First-principles data

Calculations on TiHgCu₂Se₂Te₂ (Fmm2) with DFT-r2SCAN yield a density of 6.287 g/cm³, a mean distance to the nearest neighbour of 2.503 Å, a lattice constant a of 8.409 Å, a lattice constant b of 8.449 Å, a lattice constant c of 11.73 Å and a mean distance from the Ti site to its 4 nearest neighbours of 2.529 Å.
With DFT-r2SCAN, we obtain for ZnO (P6₃mc) a density of 5.727 g/cm³, a mean distance to the nearest neighbour of 1.971 Å, a lattice constant a of 3.222 Å, a lattice constant c of 26.25 Å and a mean distance from the O site to its 4 nearest neighbours of 1.972 Å. Measurements on ZnO (hexagonal, P63mc) find a density of 5.66 g/cm³.
With DFT-HSE06, we obtain for ordered Rb₀.₂₅Li₁.₇₅O (P-43m) a density of 2.602 g/cm³, a mean distance to the nearest neighbour of 2.097 Å, a lattice constant a of 5.019 Å, a mean distance from Li to its 4 nearest neighbours of 2.148 Å and a mean distance from Rb to its 4 nearest neighbours of 2.421 Å.
Calculations on zinc-blende InP (F-43m) (-1.5% equibiaxial strain in (110)) with DFT-r2SCAN yield a density of 4.796 g/cm³, a mean distance to the nearest neighbour of 2.534 Å, a shortest distance from P to its first shell of neighbours of 2.534 Å, a longest distance from P to its first shell of neighbours of 2.548 Å and a strain normal to the (110) plane of 1.078 %. Experiment gives unstrained InP (zincblende, F-43m) a density of 4.78 g/cm³.
With DFT-HSE06, we obtain for Sr3SnO4 (Amm2) a density of 5.418 g/cm³, a mean distance to the nearest neighbour of 2.344 Å, a lattice constant a of 5.005 Å, a lattice constant b of 7.508 Å, a lattice constant c of 7.269 Å and a mean distance from the Sn site to its 6 nearest neighbours of 2.576 Å.
With DFT-r2SCAN, we obtain for Sn₂Rh₂Sr (I4/mmm) a density of 7.771 g/cm³, a mean distance to the nearest neighbour of 2.778 Å, a lattice constant a of 4.442 Å, a lattice constant c of 11.50 Å and a mean distance from the Rh site to its 4 nearest neighbours of 2.600 Å.
With DFT-r2SCAN, we obtain for MgO (R-3m) a density of 3.571 g/cm³, a mean distance to the nearest neighbour of 2.102 Å, a lattice constant a of 2.961 Å, a lattice constant c of 59.24 Å and a shortest distance from Mg to another atom of 2.095 Å. Experimentally, MgO (magnesia, Fm-3m) has a density of 3.58 g/cm³.
Calculations on MgHg2Be2S5 (Imm2) with DFT-HSE06 yield a density of 4.981 g/cm³, a mean distance to the nearest neighbour of 2.328 Å, a lattice constant a of 3.758 Å, a lattice constant b of 3.772 Å, a lattice constant c of 28.40 Å and a mean distance from the Be site to its 4 nearest neighbours of 2.183 Å.
With DFT-r2SCAN, we obtain for BaWF6 (Fm-3m) a density of 3.825 g/cm³, a mean distance to the nearest neighbour of 2.042 Å, a lattice constant a of 9.108 Å and a mean distance from the Ba site to its 6 nearest neighbours of 2.590 Å.
With DFT-r2SCAN, we obtain for Rh5Ge3 (Cmmm) a density of 10.90 g/cm³, a mean distance to the nearest neighbour of 2.527 Å, a lattice constant a of 7.034 Å, a lattice constant b of 8.178 Å, a lattice constant c of 3.878 Å and a mean distance from the Ge site to its first shell of neighbours of 2.694 Å. As measured, Rh5Ge3 (Pbam) has a density of 11 g/cm³ (calculated from X-ray cell).
With r2SCAN+rVV10, we obtain for GeSb4STe6 (P-3m1) a density of 6.166 g/cm³, a mean distance to the nearest neighbour of 2.964 Å, a lattice constant a of 4.217 Å, a lattice constant c of 23.74 Å and a mean distance from the Sb site to its 6 nearest neighbours of 3.015 Å.
With DFT-r2SCAN, we obtain for NiZnH₃ (Pm-3m) a density of 5.978 g/cm³, a mean distance to the nearest neighbour of 1.776 Å, a lattice constant a of 3.281 Å and a mean distance from the Zn site to its 12 nearest neighbours of 2.320 Å.